First-principles data

Pt(111) (clean surface), C atom (bonded to 3 H and C) of intact adsorbed acetic acid, adsorbed at a surface density of 0.94 × 10¹⁴ per cm² by PBEsol ΔSCF on r²SCAN+rVV10 geometries (remark: not checked against measurements; the hole is probably overscreened in this small cell; a charge-transfer final state, so the main line may lie higher) → C 1s binding energy shift with respect to C bound to 3 H and another C in gaseous AcOH (adsorbate-free surface's work function added) -0.31 eV
CH$_3$CH(CH$_3$)OH(ads) → CH$_3$C(CH$_3$)OH(ads) + H(ads) on Ru(0001) at a CH$_2$CHCHCH$_2$ precoverage of 2.0 nm⁻², 1.02 nm² of surface per periodic cell by r²SCAN+rVV10//rev-vdW-DF2 (remark: the same calculation in rev-vdW-DF2 missed its lab check on clean surfaces' barriers) → transition-state energy relative to the adsorbed reactant 0.89 eV, ΔΔE_TS (covered − clean, each vs. gas phase) 0.39 eV